Calculated properties

compound & symmetry & theory & modulus of rigidity [GPa] & Young's modulus of elasticity [GPa] & Poisson's coefficient ν & crystallographic density D$_{x}$ [g/cc] & bulk modulus [GPa] & Ranganathan–Ostoja-Starzewski anisotropy index & experiment \\
\hline
YI3 & R-3 & r²SCAN+rVV10 & 7.4 & 18.5 & 0.24 & 4.62 & 11.8 & 0.52 & density = 4.62 g/cm³ (trigonal) \\
UGeO$_{4}$ & I4$_{1}$/a & r²SCAN+U & 73.0 & 194 & 0.33 & 8.47 & 187 & 0.33 & - \\
Y$_{3}$Rh$_{4}$In & P4/mmm & r²SCAN & 43.0 & 116 & 0.35 & 8.70 & 127 & 0.14 & - \\
RbLiSeO4 & P63 & r²SCAN & 16.5 & 42.7 & 0.29 & 3.38 & 33.7 & 0.64 & - \\
Ba$_{7}$CaIr$_{2}$O$_{12}$ & R32 & r²SCAN & 42.6 & 111 & 0.31 & 7.07 & 95.7 & 0.19 & - \\
ordered SrBr$_{1.6}$Cl$_{0.4}$ & P4/n & r²SCAN+rVV10 & 16.0 & 41.0 & 0.28 & 4.20 & 30.4 & 0.21 & - \\
Ag6ClF7 & R3 & r²SCAN & 9.2 & 26.1 & 0.42 & 6.25 & 54.9 & 0.32 & - \\
BaMn$_{2}$V$_{2}$O$_{8}$ & I4$_{1}$/acd & r²SCAN+U & 40.3 & 105 & 0.30 & 4.60 & 84.9 & 0.10 & - \\